r2SCAN+rVV10 run on C8H5NO2 (space group P-1) finished: V_zz(N) = -7.89 ×10²¹ V/m², η_Q(N) = 0.13, magnitude of the N quadrupole coupling constant = 3.90 MHz, highest zero-field quadrupole resonance frequency of the N nuclei = 3.05 MHz